Calculated properties

Crystal	Space group	System	Functional	Result
Ti5Si3N	P6_3/mcm, hexagonal	(10-10) slab	DFT-r2SCAN	electron work function 4.52 eV
schafarzikite-type NiSb2O4	-	-	r2SCAN+U	computed E_P at the smallest direct gap 0.00 eV; computed absorption onset relative to the band gap 0.31 eV; Δn at 589 nm 0.071; index of refraction at 589 nm 2.36
Sr2LuPt7P3	I-4m2, tetragonal	(118) slab	DFT-r2SCAN	surface formation energy 1.18 J/m²
In2Te2S	Imm2, orthorhombic	-	DD-r2SCANH with spin-orbit coupling	computed energy gap 1.97 eV
CsCl-type GdAl	Pm-3m	(310) surface	DFT-r2SCAN	surface formation energy 1.31 J/m²
CdAl4Sb4S	I-4, tetragonal	-	DFT-r2SCAN	net spin moment 0.00 μB/atom
NaInSe2	R-3m, rhombohedral	(10-11) slab	DFT-r2SCAN	surface formation energy 0.40 J/m²
Cu2Zn3(PO4)4	P1, triclinic	non-spin-polarized	r2SCAN+U	atomic volume 11.4 A^3/atom
Ag2VO2(PO4)	C2/m	-	r2SCAN+rVV10	ρ_calc 5.49 g/cm^3; decomposition energy ΔE_d (compound minus competing phases) -14 meV per atom; E_coh per atom 5.03 eV/atom
SrAlO(BO3)	Ccc2	-	DFT-PBEsol	formation energy per atom -2.94 eV/atom
La4Ir3Ge	Pmm2	-	DFT-r2SCAN	atomic volume 24.7 A^3/atom
ZrAuGa	P-6m2, hexagonal	gap: HSE06, wavelength: 193, period: 100, width: 30, height: 150	PBEsol, with independent particles	film n at 193 nm 1.47; film k at 193 nm 2.58
AgZn5	P-62m, hexagonal	wavelength: 1064, thickness: 10	DFT-PBEsol	CIE b* -4; chroma C* 4; solar-weighted absorptance of a planar surface 24 %; luminous transmittance in daylight (10 nm film) 8 %; hyperbolic window width ΔE 0.00 eV; polarization contrast in reflectance at 1064 nm 9 points
Ti4BN2	Cmcm	-	DFT-r2SCAN	ρ_ph(300 K) along the best-conducting direction (r2SCAN, SOC-corrected where applicable) 29.02 μΩ-cm
In5Bi2Te	I4/mcm, tetragonal	(110) slab	r2SCAN+rVV10	electron work function 4.03 eV
SrZrP2	R-3m, rhombohedral	(10-14) slab	DFT-r2SCAN	electron work function 3.80 eV